DFT results

With r2SCAN+rVV10, we obtain for the reaction C5H15N2Si* → CH3* + C4H12N2Si* at a full inhibitor layer of tris(dimethylamino)(methyl)silane (bound by SiMe(NMe2)3 → SiC5H15N2* + C2H6N*; 1.3 per nm²) on bare W(110) (1.48 nm² cell) a dTS(Si–C) of the bond cleaved in the reaction of 2.50 angstrom, a TS imaginary frequency (lower bound) of 113 1/cm and a zero-point vibrational energy correction to the reaction barrier of -0.05 eV.
Calculations on the reaction C8H20NSi* → CH2* + C7H18NSi* at a full inhibitor layer of (tert-butyl)(dimethylamino)dimethylsilane (bound by SiMe2(tBu)(NMe2) → SiC8H20N* + ½ H2; 1.9 per nm²) on bare Ru(0001) (1.57 nm² cell) with r2SCAN+rVV10 (remark: other bonds change too) yield a dTS(Si–C) of the bond cleaved in the reaction of 2.10 angstrom, a TS imaginary frequency (lower bound) of 104 1/cm and a zero-point vibrational energy correction to the reaction barrier of -0.03 eV.